First-principles data

- anti-aligned SnSe<sub>2</sub> bilayer in the AbC AcB registry, compressive normal stress of 4 GPa across the layers, letters run bottom to top, capital letters denote anions: rev-vdW-DF2 with spin-orbit coupling (remark: not checked against measurements) average electrostatic potential at the top-layer atoms relative to the bottom-layer atoms 63.7 mV
- the reaction Ru(C2H5)Cp(CO)2* → Ru(cyclo[CCHCHCHCH])(C2H5)(CO)2* + H* on Ru(0001): harmonic transition-state theory on RPBE//rev-vdW-DF2 (remark: a ligand is bound by another atom than usual) log10 of the reverse rate coefficient in s⁻¹ per surface site at 300 °C, for unit coverages of the reacting species -1.5
- monoclinic NbRh (P2/m): LAK (remark: not checked against measurements; the lattice has imaginary phonons at 295 K in one or more functionals) Sharvin conductance per unit area through the (111) plane 1.03 ×10¹⁵ S/m², orientation-averaged ballistic conductance per unit area 0.956 ×10¹⁵ S/m²
- C<sub>2</sub>H<sub>4</sub>* → CH<sub>2</sub>CH* + H* on Ir(211): r2SCAN+rVV10//rev-vdW-DF2 (remark: not checked against measurements) energy of reaction with all species adsorbed separately -0.50 eV
- a-InGaZnO<sub>4</sub> (cooling rate 270 K/ps), In atom (bonded to 6 O; 3.82 Å from the defect) at an O vacancy holding one H (charge -1; as H on metal; the missing O was bonded to 2 In and 1 Ga; nearest metals In at 1.8 Å, Ga at 2.1 Å, In at 2.4 Å, In at 3.5 Å and Ga at 3.5 Å): LAK on r2SCAN geometries (remark: such values missed their lab check, which had only other elements; a learned potential made the glass; it may ionize in a larger cell; metals trap two of the electrons, and in HSE06 such forms are almost never as stable as charge +1) indium-115 quadrupolar coupling C_Q 223 MHz
- H-saturated Si(001)-(2×1) with in-plane strain ε<sub>xx</sub> = ε<sub>yy</sub> = −3.0%, neutral Sn atom on Si's site, A<sub>cell</sub> = 2.22 nm²: r2SCAN+rVV10 (remark: its k-points omit Γ, so the gap may be too wide) highest occupied level of the slab (with Sn in the sixth atomic layer, relative to vacuum) -4.86 eV, lowest unoccupied level of the slab (with Sn in the sixth atomic layer, relative to vacuum) -3.75 eV, highest occupied level of the slab (with Sn in the ninth atomic layer, relative to vacuum) -4.85 eV, lowest unoccupied level of the slab (with Sn in the ninth atomic layer, relative to vacuum) -3.75 eV
- tetragonal TaAs (I4<sub>1</sub>md), unsupported 1.12-nm-thick nanosheet with (112) faces, made, asymmetric slab of 10 atomic layers, Ta-terminated top surface, T = 300 K, transport along [1-10]: RPBE on rescaled r2SCAN geometries (remark: not checked against measurements; functionals differ widely on its moments) ballistic Landauer conductance per width 2.29 G₀/nm, G<sub>ballistic</sub>/A 0.156 ×10¹⁵ S/m², specific ballistic conductance (G/A) divided by its bulk value 3.59, ratio of electrical conductivity to that of the bulk for a common constant relaxation time 0.930, ratio of majority-spin to total ballistic conductance 53 %
- Gd-substituted m-phase Hf<sub>0.5</sub>Zr<sub>0.5</sub>O<sub>2</sub> (P21/c) with a Gd cation fraction of 6.25% and a compensating O-vacancy fraction of 1.56%, in-plane cell vectors of the polar phase's (111) plane scaled by +3% biaxial strain, own orientation of lowest energy, one special quasi-random Hf<sub>15</sub>Zr<sub>15</sub>Gd<sub>2</sub>O<sub>63</sub> cell: r2SCAN+rVV10 ρ 8.073 g/cm^3, effective polar phonon frequency ω<sub>eff</sub> 332 cm^-1
- the gas-phase reaction TiCp(NMe2)3 → TiCp(NMe2)2 + NMe2: a collision-limit estimate on PBE0-D3(BJ) (remark: not checked against measurements) log₁₀ of the upper-bound high-pressure-limit rate coefficient in s⁻¹ at 200 °C -7.9, log₁₀ of the upper-bound high-pressure-limit rate coefficient in s⁻¹ at 300 °C -3.1, log₁₀ of the upper-bound high-pressure-limit rate coefficient in s⁻¹ at 400 °C 0.3
- 3C-SiC:As (F-43m, [As] = 1.5×10²¹ cm⁻³, 3.12% of Si sites), neutral dopants in a periodic supercell, undoped r2SCAN lattice parameters, without SOC: TASK on r2SCAN geometries (remark: not checked against measurements) rigid-band Fermi level above the CBM of the pristine host at the same electron density 0.688 eV, rigid-band density of states at the Fermi level of the undoped host at the same electron concentration 3.7e+21 per eV per cm³
- Al(CH<sub>3</sub>)<sub>3</sub>Cl* + Rh(CO)<sub>2</sub>* → Al(CH<sub>3</sub>)<sub>2</sub>Cl* + Rh(CH<sub>3</sub>)(CO)<sub>2</sub>* on Rh(111): RPBE//rev-vdW-DF2 (remark: this method puts whole depositions too far uphill; a pose with a barely broken bond is lower) energy of reaction with all species adsorbed separately -0.86 eV
- Hf<sub>0.5</sub>Zr<sub>0.5</sub>O<sub>2</sub> (Pca2₁), (001)-oriented film at +1% epitaxial strain, biaxial, one Hf<sub>16</sub>Zr<sub>16</sub>O<sub>64</sub> special quasirandom structure, uniform switching through the t-phase: DFT (LDA) (remark: the same calculation in r2SCAN+rVV10 missed its lab check; real films switch at far lower fields) intrinsic E<sub>c</sub> from the steepest slope of the path (forward) 14.3 MV/cm, ideal coercive field from the steepest point of the switching energy profile, backward 14.1 MV/cm
- HF-mediated hydrolysis of the Si–Br bond on halogen-etched silicon in aqueous media (cluster model: SiH<sub>2</sub>(SiH<sub>3</sub>)–Br), 1 M etchant, 3 more waters treated explicitly, associative channel: ωB97M-V/SMD//B3LYP-D4 (remark: this method missed its lab check) electronic complexation energy (reactant complex minus separated reactants) -26.7 kJ/mol, adduct-intermediate electronic energy measured from the reactants at infinite separation -44.6 kJ/mol, E<sub>el</sub>(TS2, Si–Br breaking and 2 H transfers) − E<sub>el</sub>(separated reactants) -32.1 kJ/mol, electronic energy of the post-reactive complex measured from the reactants at infinite separation -59.6 kJ/mol
- amorphous In-Ga-Zn-O (In:Ga:Zn = 1:3:6), O atom (bonded to 2 Ga and 1 Zn; 3.93 Å from the defect) at an O vacancy holding one H (charge +1; as H on metal; the missing O was bonded to 1 Ga and 3 Zn; nearest metals Ga at 1.7 Å, Zn at 2.1 Å, Zn at 2.4 Å, Zn at 2.8 Å and Zn at 3.3 Å): HSE06 on r2SCAN geometries (remark: such values missed their lab check; a learned potential made the glass) C_Q(¹⁷O) 5.20 MHz
- interstitial O in amorphous In-Zn oxide (In:Zn = 1:3), at a site where it rests at charge 0 as a peroxide ion, with O bonded to Zn at 1.98 Å, Zn at 2.04 Å, Zn at 2.42 Å, and O bonded to Zn at 1.98 Å, Zn at 2.04 Å, Fermi level at the conduction band minimum, against ½O2: DD-PBE0 (remark: a learned potential made the glass; not checked against measurements, and a related check on crystals missed; one site in one model) defect formation energy E^f[X^q] for q = 0 0.65 eV, defect formation energy E^f[X^q] for q = -2 -0.68 eV
- wurtzite CoO(0001) with 5.7 bridging OH per nm² (a model of native cobalt oxide), reaction O-H* + Hf(NMe2)4 → O-Hf(NMe2)3* + HNMe2 (Hf(NMe2)4 = tetrakis(dimethylamido)hafnium) at a full inhibitor layer of aniline (bound by aniline + OH* → C6H6N* + H2O; 3.6 per nm²), less one molecule per cell,, cell footprint 1.40 nm², gas pressure set to 10 Pa: transition-state theory on r2SCAN+rVV10 (remark: not checked against measurements; the reference layer relaxed to a lower form; with estimated vibrations) lg(A/s⁻¹) for the forward reaction of the adsorbed reactant, T = 250 °C 9.9, log k (base 10, k in s⁻¹) for the surface reaction from the adsorbed state at 250 °C -0.2